Compound	Symmetry	Case	Method	Remark	Result	measured
InAlO<sub>3</sub> (indium aluminum oxide)	Pm-3m	-	SevenNet-0 (machine-learned potential)	-	aggregate compressional wave velocity V<sub>P</sub> 6.747 km s⁻¹; polycrystalline shear wave velocity 3.344 km s⁻¹; Debye temperature from elastic wave velocities 514.4 K	-
zinc-blende AlAs	F-43m	-	r2SCAN	-	aggregate compressional wave velocity V<sub>P</sub> 6.061 km s⁻¹; polycrystalline shear wave velocity 3.486 km s⁻¹; Debye temperature from elastic wave velocities 406.1 K	longitudinal speed of sound 5.7 km/s (approximate, derived from GaAs/AlAs superlattice line frequencies with elastic model, along growth axis, Raman folded acoustic phonons), Debye temperature 417 K (sphalerite)
Ga<sub>3</sub>As<sub>2</sub>Sb	P3m1	-	PBEsol	doubtful: the k-mesh, or the interpolation on it, may be too coarse	aggregate compressional wave velocity V<sub>P</sub> 4.390 km s⁻¹; polycrystalline shear wave velocity 2.429 km s⁻¹; Debye temperature from elastic wave velocities 276.9 K	-
ordered Mg<sub>0.5</sub>Cd<sub>0.5</sub>Ga<sub>2</sub>O<sub>4</sub>	F-43m	-	SevenNet-0+D3(BJ) (machine-learned potential)	-	aggregate compressional wave velocity V<sub>P</sub> 6.510 km s⁻¹; polycrystalline shear wave velocity 3.114 km s⁻¹; Debye temperature from elastic wave velocities 466.1 K	-
Au3Ni	Pm-3m	on the lattice of Pt3Ni	SevenNet-0 (machine-learned potential)	-	aggregate compressional wave velocity V<sub>P</sub> 4.166 km s⁻¹; polycrystalline shear wave velocity 1.505 km s⁻¹; Debye temperature from elastic wave velocities 208.4 K	-
B1 scandium nitride	-	-	PBE	-	aggregate compressional wave velocity V<sub>P</sub> 9.778 km s⁻¹; polycrystalline shear wave velocity 6.076 km s⁻¹; Debye temperature from elastic wave velocities 883.0 K	Debye temperature 721 K
cubic barium chloride	-	-	SevenNet-0 (machine-learned potential)	-	aggregate compressional wave velocity V<sub>P</sub> 3.336 km s⁻¹; polycrystalline shear wave velocity 1.580 km s⁻¹; Debye temperature from elastic wave velocities 163.6 K	-
Ba2SmPaO6	Fm-3m	-	MACE-MPA-0 (machine-learned potential)	-	aggregate compressional wave velocity V<sub>P</sub> 5.304 km s⁻¹; polycrystalline shear wave velocity 2.893 km s⁻¹; Debye temperature from elastic wave velocities 366.1 K	-
LaPb3	Pm-3m	on the lattice of LaSn3	rev-vdW-DF2	-	aggregate compressional wave velocity V<sub>P</sub> 3.004 km s⁻¹; polycrystalline shear wave velocity 1.498 km s⁻¹; Debye temperature from elastic wave velocities 163.1 K	-
GaSb (gallium antimonide)	-	fixed GaBi cell	PET-OMAD-S (machine-learned potential)	-	aggregate compressional wave velocity V<sub>P</sub> 3.532 km s⁻¹; polycrystalline shear wave velocity 2.214 km s⁻¹; Debye temperature from elastic wave velocities 229.5 K	unstrained GaSb (F-43m): longitudinal speed of sound 4.26 km/s (298 K), transverse speed of sound 2.52 km/s, Debye temperature 266 K
B20 RuGe	P213	-	LDA	-	aggregate compressional wave velocity V<sub>P</sub> 5.577 km s⁻¹; polycrystalline shear wave velocity 2.911 km s⁻¹; Debye temperature from elastic wave velocities 403.8 K	-
rock-salt indium nitride	-	-	PBEsol	-	aggregate compressional wave velocity V<sub>P</sub> 6.104 km s⁻¹; polycrystalline shear wave velocity 3.497 km s⁻¹; Debye temperature from elastic wave velocities 498.5 K	InN (P63mc): Debye temperature 660 K (calorimetric, fit over narrow temperature range, heat capacity Debye fit)
cubic titanium disulfide	-	-	LDA	-	aggregate compressional wave velocity V<sub>P</sub> 5.670 km s⁻¹; polycrystalline shear wave velocity 3.256 km s⁻¹; Debye temperature from elastic wave velocities 411.3 K	TiS2 (P-3m1): Debye temperature 234 K (powder, calorimetric, from T^3 term, counting one atom per formula unit, low-temperature heat capacity)
HfNiGe	F-43m	-	PET-OMat-S (machine-learned potential)	-	aggregate compressional wave velocity V<sub>P</sub> 4.970 km s⁻¹; polycrystalline shear wave velocity 2.862 km s⁻¹; Debye temperature from elastic wave velocities 370.6 K	-
Sb (antimony)	Im-3m	-	PET-OMAD-S (machine-learned potential)	-	aggregate compressional wave velocity V<sub>P</sub> 3.376 km s⁻¹; polycrystalline shear wave velocity 1.400 km s⁻¹; Debye temperature from elastic wave velocities 159.3 K	Sb (R-3m): longitudinal speed of sound 3.14 km/s (298 K), Debye temperature 200 K (0 to 300 K, approximate value); Sb (α-As type, R-3m): transverse speed of sound 1800 m/s
rock-salt nickel oxide	-	-	PBE	not the ground state; doubtful	aggregate compressional wave velocity V<sub>P</sub> 5.981 km s⁻¹	longitudinal speed of sound 6.58 km/s (298 K)